At the r2SCAN-D4//ωB97X-D3(BJ) level, gaseous MoCl4(OEt) (name: tetrachloro(ethoxo)molybdenum) (remark: not checked against measurements) shows a vertical ionization energy of 8.38 eV, an E(neutral) − E(anion) with both at the neutral equilibrium geometry of 2.74 eV, an adiabatic electron affinity EA_ad of 3.33 eV and a negative-ion vertical detachment energy of 3.50 eV.